{"compound": "transition state of the gas-phase reaction MoH2Cp2 + HOSiH2OSiH2OH → MoH(OSiH2OSiH2OH)Cp2 + H2", "system": "singlet path; path: direct proton transfer from the second OH; second reactant: a molecular model of a pair of neighbouring silanols; surface modeled: silica", "method": "ωB97X-D3(BJ)", "magnitude of the imaginary vibrational frequency [1/cm]": 599, "r_Mo–O (extra reactant–reactant bond) [Å]": 2.86, "Mo-O MBO (additional reactant–reactant bond)": 0.19, "r_Mo–H (extra reactant–reactant bond) [Å]": 2.37, "Mo-H MBO (additional reactant–reactant bond)": 0.17, "Hirshfeld fragment charge (first reactant) [e]": 0.63}
{"compound": "transition state of the gas-phase ligand exchange Mo(CH2CHCH2)Cp(CO)2 + TiCl4 → MoCpCl(CO)2 + Ti(CH2CHCH2)Cl3", "system": "singlet path, step 2 of 2", "method": "ωB97X-D3(BJ)", "magnitude of the imaginary vibrational frequency [1/cm]": 79, "r_Mo–Cl (extra reactant–reactant bond) [Å]": 3.38, "Mo-Cl MBO (additional reactant–reactant bond)": 0.12, "Hirshfeld fragment charge (first reactant) [e]": 0.32}
{"compound": "third transition state in the aqueous cleavage of the Ti-O bond of Ti(OH)3-OSi(OH)3 (a cluster model of a silicate of Ti) by HF", "system": "3 further explicit waters, etchant at 1 mol/L, a path on which the metal first binds the new group; at this point: Ti-O breaks", "method": "B3LYP-D4/C-PCM", "magnitude of the imaginary vibrational frequency [1/cm]": 42}
{"compound": "transition state of the gas-phase protolysis Ir(cod)Cp + CH3OH → Ir(CH3O)(cod) + CpH", "system": "singlet path; cod: 1,5-cyclooctadiene", "method": "ωB97X-D3(BJ)", "magnitude of the imaginary vibrational frequency [1/cm]": 863, "Hirshfeld fragment charge (first reactant) [e]": 0.05}
{"compound": "transition state of the gas-phase abstraction Ru(cod)(CO)3 + NH2 → Ru(cyclo[CH2CH2CHCHCH2CHCHCH])(CO)3 + NH3", "system": "doublet path; cod: 1,5-cyclooctadiene", "method": "ωB97X-D3(BJ)", "magnitude of the imaginary vibrational frequency [1/cm]": 1420, "Hirshfeld fragment charge (first reactant) [e]": 0.08, "fragment spin population of reactant 1": 0.41}
{"compound": "TS for the homogeneous vapor-phase exchange of ligands that converts RuH2Cl2 and SiH4 into RuH3Cl and SiH3Cl", "system": "singlet path, step 2 of 2", "method": "ωB97X-D3(BJ)", "magnitude of the imaginary vibrational frequency [1/cm]": 225, "r_Ru–Si (extra reactant–reactant bond) [Å]": 2.40, "Ru-Si MBO (additional reactant–reactant bond)": 0.74, "r_H–Si (extra reactant–reactant bond) [Å]": 1.94, "H-Si MBO (additional reactant–reactant bond)": 0.21, "Hirshfeld fragment charge (first reactant) [e]": -0.02}
{"compound": "first-order saddle point on the gas-phase protolysis pathway from SiBr2(OH)2 + H2O to SiBr(OH)3 + HBr", "system": "singlet path", "method": "ωB97X-D3(BJ)", "magnitude of the imaginary vibrational frequency [1/cm]": 170, "Hirshfeld fragment charge (first reactant) [e]": -0.25}
{"compound": "TS for the homogeneous vapor-phase exchange of ligands that converts RuH2(O)F2 and SiH4 into RuH3(O)F and SiH3F", "system": "singlet path", "method": "ωB97X-D3(BJ)", "magnitude of the imaginary vibrational frequency [1/cm]": 248, "r_Ru–Si (extra reactant–reactant bond) [Å]": 2.89, "Ru-Si MBO (additional reactant–reactant bond)": 0.21, "Hirshfeld fragment charge (first reactant) [e]": -0.04}
{"compound": "the transition state of the gas-phase protolysis TiCl4 + PH3 → Ti(PH2)Cl3 + HCl", "system": "singlet path", "method": "ωB97X-D3(BJ)", "magnitude of the imaginary vibrational frequency [1/cm]": 885, "Hirshfeld fragment charge (first reactant) [e]": -0.14}
{"compound": "transition state of the gas-phase abstraction Ru(cymene)(tmm) + F → Ru(cyclo[C(C(CH3)2)CHCHC(CH3)CHCH])(tmm) + HF", "system": "doublet path; cymene: p-cymene, tmm: trimethylenemethane", "method": "ωB97X-D3(BJ)", "magnitude of the imaginary vibrational frequency [1/cm]": 1340, "r_Ru–F (extra reactant–reactant bond) [Å]": 2.69, "Ru-F MBO (additional reactant–reactant bond)": 0.19, "Hirshfeld fragment charge (first reactant) [e]": 0.33, "fragment spin population of reactant 1": 0.91}